Relaxed structures from a DFT study of ZnEt2 adsorbed on bare GaSb(110)

They can include metastable forms and reference structures, such as a clean host or a free molecule. Learned potentials proposed many of the starting structures, and made any amorphous part.

A slab (C4Ga30H10Sb30Zn), relaxed in r2SCAN+rVV10 with the first 24 atoms held:
75
Lattice="12.9496 0 0 0 12.209 0 0 0 33" pbc="T T F"
Sb 2.157 4.775 5.002
Sb 6.475 4.777 5
Sb 10.793 4.775 5.002
Sb 2.159 10.876 5
Sb 6.475 10.875 5.001
Sb 10.791 10.876 5
Ga 0 3.484 5.759
Ga 4.317 3.487 5.758
Ga 8.633 3.487 5.758
Ga 0 9.585 5.756
Ga 4.316 9.586 5.758
Ga 8.633 9.586 5.758
Sb 0 1.48 7.437
Sb 4.318 1.482 7.436
Sb 8.632 1.482 7.436
Ga 2.156 6.043 7.356
Ga 6.475 6.041 7.355
Ga 10.794 6.043 7.356
Sb 0 7.59 7.443
Sb 4.316 7.584 7.438
Sb 8.634 7.584 7.438
Ga 2.16 12.147 7.351
Ga 6.475 12.145 7.352
Ga 10.789 12.147 7.351
Ga 4.328 3.028 9.588
Ga 8.634 3.027 9.595
Ga 12.941 3.026 9.59
Sb 2.16 4.552 9.561
Sb 6.48 4.572 9.584
Sb 10.79 4.575 9.59
Ga 4.317 9.146 9.582
Ga 8.63 9.142 9.591
Ga 12.938 9.146 9.595
Sb 2.152 10.684 9.582
Sb 6.473 10.69 9.589
Sb 10.784 10.697 9.598
Sb 0.014 7.57 11.733
Sb 4.334 7.568 11.714
Sb 8.626 7.568 11.729
Sb 0.005 1.503 11.759
Sb 4.31 1.534 11.752
Sb 8.611 1.489 11.761
Ga 2.181 6.028 11.758
Ga 6.475 6.006 11.832
Ga 10.791 6.041 11.822
Ga 2.181 12.171 11.796
Ga 6.441 12.162 11.818
Ga 10.788 12.171 11.833
Ga 12.9 3.522 13.446
Ga 0.002 9.581 13.401
Ga 4.344 9.566 13.389
Ga 8.655 9.571 13.399
Ga 8.565 3.491 13.452
Ga 4.328 3.195 13.813
Sb 2.13 4.858 14.142
Sb 2.182 10.853 14.128
Sb 6.41 4.793 14.195
Sb 10.729 4.79 14.187
Sb 6.493 10.852 14.156
Sb 10.801 10.87 14.175
Zn 2.349 2.215 15.063
H 5.444 1.642 15.181
H 0.006 1.27 15.386
C 4.448 1.867 15.577
H 4.015 0.86 15.675
C 0.786 1.6 16.083
H 1.117 0.692 16.598
H 12.882 3.554 16.582
H 5 3.564 16.824
C 4.538 2.58 16.924
C 0.237 2.626 17.072
H 3.554 2.736 17.377
H 5.131 2.002 17.637
H 12.309 2.237 17.599
H 0.976 2.897 17.829

A slab (C4Ga30H10Sb30Zn), relaxed in r2SCAN+rVV10 with the first 24 atoms held:
75
Lattice="12.9496 0 0 0 12.209 0 0 0 33" pbc="T T F"
Sb 2.157 4.775 5.002
Sb 6.475 4.777 5
Sb 10.793 4.775 5.002
Sb 2.159 10.876 5
Sb 6.475 10.875 5.001
Sb 10.791 10.876 5
Ga 0 3.484 5.759
Ga 4.317 3.487 5.758
Ga 8.633 3.487 5.758
Ga 0 9.585 5.756
Ga 4.316 9.586 5.758
Ga 8.633 9.586 5.758
Sb 0 1.48 7.437
Sb 4.318 1.482 7.436
Sb 8.632 1.482 7.436
Ga 2.156 6.043 7.356
Ga 6.475 6.041 7.355
Ga 10.794 6.043 7.356
Sb 0 7.59 7.443
Sb 4.316 7.584 7.438
Sb 8.634 7.584 7.438
Ga 2.16 12.147 7.351
Ga 6.475 12.145 7.352
Ga 10.789 12.147 7.351
Ga 4.324 3.027 9.591
Ga 8.63 3.027 9.595
Ga 12.937 3.028 9.589
Sb 2.155 4.553 9.561
Sb 6.475 4.576 9.592
Sb 10.785 4.571 9.584
Ga 4.328 9.14 9.59
Ga 8.636 9.14 9.591
Ga 12.947 9.151 9.586
Sb 2.167 10.682 9.579
Sb 6.48 10.694 9.598
Sb 10.79 10.692 9.588
Sb 4.297 7.571 11.733
Sb 8.64 7.567 11.731
Sb 12.929 7.567 11.714
Sb 0.005 1.531 11.753
Sb 4.313 1.504 11.761
Sb 8.652 1.488 11.761
Ga 2.132 6.026 11.761
Ga 6.472 6.045 11.824
Ga 10.79 6.001 11.833
Ga 2.136 12.173 11.786
Ga 6.476 12.169 11.832
Ga 10.822 12.161 11.818
Ga 4.369 3.527 13.445
Ga 4.308 9.583 13.4
Ga 8.607 9.57 13.402
Ga 12.913 9.565 13.387
Ga 8.698 3.489 13.452
Ga 12.942 3.184 13.82
Sb 2.185 4.847 14.137
Sb 2.124 10.858 14.115
Sb 6.537 4.793 14.189
Sb 10.857 4.783 14.194
Sb 6.459 10.869 14.175
Sb 10.768 10.854 14.158
Zn 1.964 2.187 15.075
H 11.841 1.62 15.212
H 4.243 1.128 15.41
C 12.83 1.873 15.61
H 0.322 0.874 15.75
C 3.558 1.651 16.087
H 4.064 2.57 16.402
H 12.212 3.589 16.798
C 12.723 2.633 16.929
H 2.732 12.064 17.009
C 3.244 0.775 17.299
H 0.754 2.857 17.361
H 12.168 2.056 17.674
H 4.16 0.483 17.823
H 2.609 1.292 18.022

A slab (C4Ga30H10Sb30Zn), relaxed in r2SCAN+rVV10 with the first 24 atoms held:
75
Lattice="12.9496 0 0 0 12.209 0 0 0 33" pbc="T T F"
Sb 2.157 4.775 5.002
Sb 6.475 4.777 5
Sb 10.793 4.775 5.002
Sb 2.159 10.876 5
Sb 6.475 10.875 5.001
Sb 10.791 10.876 5
Ga 0 3.484 5.759
Ga 4.317 3.487 5.758
Ga 8.633 3.487 5.758
Ga 0 9.585 5.756
Ga 4.316 9.586 5.758
Ga 8.633 9.586 5.758
Sb 0 1.48 7.437
Sb 4.318 1.482 7.436
Sb 8.632 1.482 7.436
Ga 2.156 6.043 7.356
Ga 6.475 6.041 7.355
Ga 10.794 6.043 7.356
Sb 0 7.59 7.443
Sb 4.316 7.584 7.438
Sb 8.634 7.584 7.438
Ga 2.16 12.147 7.351
Ga 6.475 12.145 7.352
Ga 10.789 12.147 7.351
Ga 0.015 3.025 9.591
Ga 4.32 3.026 9.596
Ga 8.625 3.026 9.593
Sb 10.797 4.548 9.557
Sb 2.166 4.57 9.582
Sb 6.475 4.576 9.592
Ga 4.315 9.142 9.591
Ga 8.623 9.141 9.59
Ga 0.004 9.153 9.585
Sb 2.16 10.693 9.588
Sb 6.471 10.696 9.599
Sb 10.783 10.684 9.58
Ga 10.821 6.026 11.75
Sb 0.024 7.566 11.71
Sb 4.311 7.568 11.73
Sb 8.654 7.569 11.73
Sb 4.299 1.488 11.763
Sb 8.64 1.506 11.767
Sb 12.946 1.536 11.758
Ga 2.163 6 11.83
Ga 6.479 6.045 11.823
Ga 2.127 12.163 11.819
Ga 6.476 12.171 11.835
Ga 10.818 12.173 11.79
Ga 8.581 3.535 13.447
Ga 0.038 9.562 13.385
Ga 4.343 9.57 13.401
Ga 8.644 9.581 13.398
Ga 4.251 3.491 13.454
Ga 0.018 3.174 13.839
Sb 10.77 4.862 14.134
Sb 10.828 10.852 14.116
Sb 2.094 4.788 14.193
Sb 6.412 4.796 14.191
Sb 2.182 10.853 14.158
Sb 6.492 10.866 14.174
Zn 10.933 2.229 15.036
H 1.095 1.589 15.257
H 8.743 1.02 15.45
C 0.103 1.895 15.608
H 12.557 0.92 15.743
C 9.403 1.603 16.1
H 8.84 2.489 16.411
H 0.779 3.579 16.807
C 0.187 2.669 16.921
H 10.395 12.106 17.032
C 9.816 0.779 17.319
H 12.153 2.979 17.286
H 0.647 2.065 17.708
H 8.94 0.424 17.869
H 10.423 1.36 18.017

A slab (C4Ga30H10Sb30Zn), relaxed in r2SCAN+rVV10 with the first 24 atoms held:
75
Lattice="12.9496 0 0 0 12.209 0 0 0 33" pbc="T T F"
Sb 2.157 4.775 5.002
Sb 6.475 4.777 5
Sb 10.793 4.775 5.002
Sb 2.159 10.876 5
Sb 6.475 10.875 5.001
Sb 10.791 10.876 5
Ga 0 3.484 5.759
Ga 4.317 3.487 5.758
Ga 8.633 3.487 5.758
Ga 0 9.585 5.756
Ga 4.316 9.586 5.758
Ga 8.633 9.586 5.758
Sb 0 1.48 7.437
Sb 4.318 1.482 7.436
Sb 8.632 1.482 7.436
Ga 2.156 6.043 7.356
Ga 6.475 6.041 7.355
Ga 10.794 6.043 7.356
Sb 0 7.59 7.443
Sb 4.316 7.584 7.438
Sb 8.634 7.584 7.438
Ga 2.16 12.147 7.351
Ga 6.475 12.145 7.352
Ga 10.789 12.147 7.351
Ga 4.316 3.042 9.578
Ga 8.635 3.035 9.587
Ga 12.948 3.033 9.588
Sb 2.154 4.577 9.589
Sb 6.478 4.577 9.588
Sb 10.792 4.578 9.587
Ga 0 9.145 9.592
Ga 4.316 9.131 9.594
Ga 8.635 9.141 9.587
Sb 2.161 10.682 9.583
Sb 6.474 10.68 9.583
Sb 10.791 10.688 9.591
Sb 0.003 1.491 11.747
Sb 4.316 1.516 11.722
Sb 8.632 1.494 11.747
Sb 4.316 7.545 11.728
Sb 0.008 7.574 11.732
Sb 8.626 7.575 11.729
Ga 2.154 6.006 11.846
Ga 6.48 6.01 11.842
Ga 10.792 6.043 11.818
Ga 2.173 12.173 11.791
Ga 6.461 12.178 11.787
Ga 10.791 12.159 11.819
Ga 0.009 3.492 13.437
Ga 8.628 3.495 13.436
Ga 4.311 9.542 13.398
Ga 8.66 9.566 13.414
Ga 12.922 9.569 13.414
Ga 4.322 3.338 13.622
Sb 2.154 10.86 14.114
Sb 6.473 10.857 14.105
Sb 2.164 4.771 14.202
Sb 6.475 4.779 14.198
Sb 10.794 4.783 14.174
Sb 10.79 10.888 14.182
H 3.432 1.706 15.046
H 5.25 1.706 15.014
C 4.353 1.622 15.642
H 3.906 8.722 15.923
Zn 4.354 11.912 16.177
H 5.59 8.883 16.435
H 4.362 3.618 16.592
C 4.555 8.968 16.777
C 4.374 2.554 16.854
C 4.251 10.349 17.347
H 3.51 2.377 17.498
H 5.268 2.388 17.458
H 4.393 8.172 17.512
H 3.237 10.366 17.76
H 4.925 10.552 18.187

A slab (C4Ga30H10Sb30Zn), relaxed in r2SCAN+rVV10 with the first 24 atoms held:
75
Lattice="12.9496 0 0 0 12.209 0 0 0 33" pbc="T T F"
Sb 2.157 4.775 5.002
Sb 6.475 4.777 5
Sb 10.793 4.775 5.002
Sb 2.159 10.876 5
Sb 6.475 10.875 5.001
Sb 10.791 10.876 5
Ga 0 3.484 5.759
Ga 4.317 3.487 5.758
Ga 8.633 3.487 5.758
Ga 0 9.585 5.756
Ga 4.316 9.586 5.758
Ga 8.633 9.586 5.758
Sb 0 1.48 7.437
Sb 4.318 1.482 7.436
Sb 8.632 1.482 7.436
Ga 2.156 6.043 7.356
Ga 6.475 6.041 7.355
Ga 10.794 6.043 7.356
Sb 0 7.59 7.443
Sb 4.316 7.584 7.438
Sb 8.634 7.584 7.438
Ga 2.16 12.147 7.351
Ga 6.475 12.145 7.352
Ga 10.789 12.147 7.351
Ga 4.306 3.035 9.589
Ga 8.639 3.03 9.596
Ga 12.944 3.007 9.604
Sb 2.138 4.56 9.574
Sb 6.478 4.567 9.577
Sb 10.798 4.572 9.59
Ga 0.008 9.144 9.597
Ga 4.306 9.143 9.579
Ga 8.65 9.161 9.575
Sb 2.16 10.695 9.594
Sb 6.474 10.68 9.575
Sb 10.803 10.699 9.596
Sb 4.29 7.469 11.645
Ga 6.416 0.077 11.694
Sb 0.022 7.57 11.734
Sb 8.627 7.569 11.695
Sb 0.018 1.488 11.791
Sb 8.636 1.52 11.785
Sb 4.296 1.617 11.795
Ga 6.487 5.988 11.832
Ga 10.802 6.043 11.821
Ga 2.217 12.189 11.808
Ga 10.79 12.174 11.824
Ga 2.133 5.938 11.854
Ga 4.184 9.421 13.313
Ga 8.776 9.493 13.437
Ga 12.945 9.555 13.427
Ga 0.047 3.513 13.478
Ga 8.614 3.553 13.466
Sb 6.429 10.684 13.86
Ga 4.364 3.182 13.958
Sb 2.214 4.763 14.216
Sb 6.461 4.833 14.183
Sb 10.812 4.797 14.177
Sb 2.177 10.842 14.155
Sb 10.821 10.902 14.209
H 3.821 1.097 15.334
H 5.584 1.492 15.329
C 4.567 1.888 15.501
Zn 5.276 11.574 15.994
C 4.425 2.534 16.872
H 3.419 2.941 17.002
H 5.125 3.365 16.986
H 3.506 9.347 17.189
H 4.605 1.837 17.696
C 4.519 11.198 17.748
H 5.121 9.098 17.84
H 3.609 11.796 17.845
C 4.221 9.71 17.932
H 5.218 11.554 18.511
H 3.791 9.507 18.917

A slab (C4Ga30H10Sb30Zn), relaxed in r2SCAN+rVV10 with the first 24 atoms held:
75
Lattice="12.9496 0 0 0 12.209 0 0 0 33" pbc="T T F"
Sb 2.157 4.775 5.002
Sb 6.475 4.777 5
Sb 10.793 4.775 5.002
Sb 2.159 10.876 5
Sb 6.475 10.875 5.001
Sb 10.791 10.876 5
Ga 0 3.484 5.759
Ga 4.317 3.487 5.758
Ga 8.633 3.487 5.758
Ga 0 9.585 5.756
Ga 4.316 9.586 5.758
Ga 8.633 9.586 5.758
Sb 0 1.48 7.437
Sb 4.318 1.482 7.436
Sb 8.632 1.482 7.436
Ga 2.156 6.043 7.356
Ga 6.475 6.041 7.355
Ga 10.794 6.043 7.356
Sb 0 7.59 7.443
Sb 4.316 7.584 7.438
Sb 8.634 7.584 7.438
Ga 2.16 12.147 7.351
Ga 6.475 12.145 7.352
Ga 10.789 12.147 7.351
Ga 0.011 3.013 9.612
Ga 4.305 3.032 9.592
Ga 8.63 3.033 9.584
Sb 2.152 4.575 9.581
Sb 6.469 4.569 9.587
Sb 10.799 4.559 9.56
Ga 0.009 9.148 9.59
Ga 4.311 9.127 9.59
Ga 8.631 9.153 9.587
Sb 2.167 10.691 9.589
Sb 6.458 10.676 9.577
Sb 10.8 10.689 9.593
Sb 8.631 1.409 11.687
Ga 10.793 6.099 11.718
Sb 0.029 7.581 11.737
Sb 4.299 7.566 11.737
Sb 8.617 7.595 11.74
Sb 4.296 1.51 11.763
Sb 0.017 1.561 11.807
Ga 2.159 5.985 11.84
Ga 6.47 6.043 11.809
Ga 6.43 12.146 11.795
Ga 2.124 12.171 11.812
Ga 10.864 12.161 11.824
Ga 8.528 3.385 13.352
Ga 0.005 9.583 13.416
Ga 4.311 9.577 13.401
Ga 8.614 9.604 13.418
Ga 4.281 3.507 13.474
Sb 10.853 4.503 13.841
Ga 0.208 3.007 14.038
Sb 6.452 10.898 14.15
Sb 2.149 4.813 14.208
Sb 6.49 4.768 14.175
Sb 2.163 10.873 14.158
Sb 10.791 10.863 14.168
H 12.04 1.311 15.575
Zn 9.801 5.942 15.632
C 12.916 1.953 15.705
H 0.835 1.291 15.781
H 7.371 7.834 15.752
H 8.764 8.889 16.043
C 8.109 8.139 16.501
C 12.784 2.828 16.946
H 11.912 3.486 16.883
C 8.91 6.95 17.026
H 0.711 3.466 17.086
H 7.562 8.656 17.296
H 8.252 6.242 17.541
H 9.659 7.274 17.755
H 12.67 2.226 17.852

A slab (C4Ga30H10Sb30Zn), relaxed in r2SCAN+rVV10 with the first 24 atoms held:
75
Lattice="12.9496 0 0 0 12.209 0 0 0 33" pbc="T T F"
Sb 2.157 4.775 5.002
Sb 6.475 4.777 5
Sb 10.793 4.775 5.002
Sb 2.159 10.876 5
Sb 6.475 10.875 5.001
Sb 10.791 10.876 5
Ga 0 3.484 5.759
Ga 4.317 3.487 5.758
Ga 8.633 3.487 5.758
Ga 0 9.585 5.756
Ga 4.316 9.586 5.758
Ga 8.633 9.586 5.758
Sb 0 1.48 7.437
Sb 4.318 1.482 7.436
Sb 8.632 1.482 7.436
Ga 2.156 6.043 7.356
Ga 6.475 6.041 7.355
Ga 10.794 6.043 7.356
Sb 0 7.59 7.443
Sb 4.316 7.584 7.438
Sb 8.634 7.584 7.438
Ga 2.16 12.147 7.351
Ga 6.475 12.145 7.352
Ga 10.789 12.147 7.351
Ga 4.332 3.015 9.609
Ga 8.627 3.025 9.599
Ga 12.944 3.028 9.584
Sb 2.165 4.549 9.55
Sb 6.475 4.572 9.578
Sb 10.787 4.568 9.585
Ga 4.326 9.142 9.586
Ga 8.623 9.134 9.59
Ga -0.001 9.165 9.588
Sb 2.174 10.691 9.591
Sb 6.476 10.699 9.598
Sb 10.772 10.682 9.582
Sb 0.006 1.4 11.684
Ga 2.162 6.063 11.718
Sb 4.335 7.573 11.73
Sb 8.617 7.568 11.733
Sb 12.946 7.585 11.729
Sb 8.616 1.506 11.777
Sb 4.326 1.598 11.824
Ga 6.472 5.993 11.828
Ga 10.788 6.045 11.804
Ga 10.755 12.137 11.815
Ga 2.246 12.168 11.818
Ga 6.428 12.189 11.823
Ga 12.853 3.377 13.34
Ga 0.005 9.587 13.416
Ga 4.324 9.577 13.406
Ga 8.633 9.572 13.404
Ga 8.588 3.516 13.476
Sb 2.176 4.549 13.904
Ga 4.521 3.045 14.075
Sb 6.47 4.846 14.205
Sb 10.816 4.753 14.159
Sb 2.169 10.871 14.156
Sb 6.479 10.864 14.156
Sb 10.787 10.867 14.168
Zn 0.938 6.331 15.254
H 4.174 0.889 15.378
C 4.384 1.909 15.71
H 11.042 7.741 15.759
H 6.527 1.641 15.993
H 0.455 8.698 15.959
H 3.511 2.242 16.278
C 0.182 7.726 16.388
C 5.647 1.958 16.561
C 11.634 7.663 16.674
H 5.845 2.966 16.934
H 11.349 6.724 17.152
H 0.757 7.658 17.32
H 11.325 8.48 17.334
H 5.571 1.294 17.427
